Computed values

- hexagonal lutetium silicide Lu₅Si₃ [P6₃/mcm]: DFT-r2SCAN formation energy per atom -0.76 eV atom⁻¹